Simulation summary

TiAgIn (space group C2/m, No. 12) / PET-OMat-S (machine-learned potential) / atomic volume: 19.0 Å^3/atom
LaLuTa2N4O2 (space group Fmm2) / MS1 / hole effective mass (harmonic mean over directions): 0.446 m₀ / median optical excitation energy: 4.874 eV
AuInSb (space group F-43m, No. 216), neutral vacant antimony site (VSb), 48-atom cell / r²SCAN / density of electronic states g(E) within roughly 0.4 eV on either side of the Fermi level: 0.459 states/eV per atom
Zr<sub>5</sub>MoRh<sub>4</sub> (space group P4/mmm, No. 123), (101) surface, 12.9 Å film / r²SCAN / work function φ: 3.92 eV
MgFe<sub>2</sub>O<sub>4</sub> (space group P2/m, No. 10), substitutional titanium on the iron site (TiFe), 1 in 8 / PBEsol / net magnetic moment of the simulation cell (spin only): 4.024 Bohr magnetons / maximum site-projected spin moment: 3.390 Bohr magnetons
Pb<sub>3</sub>SnSe<sub>4</sub>, (110) film, about 12 Å thick ({100} on the underlying cubic axes), with Cd for the outermost Sn / HISS / calculated minimum direct band gap: 1.224 eV
CaB<sub>2</sub>SnO<sub>6</sub> (space group R-3, No. 148), neutral vacant boron site (VB), 40-atom cell, from the pure elements / LDA (remark: doubtful: it includes the strain energy of another functional's geometry) / defect formation energy: 11.20 eV
Ga4AlN3P2 (space group C2) / vdW-DF3-opt2 / electron band mass: 0.14 m₀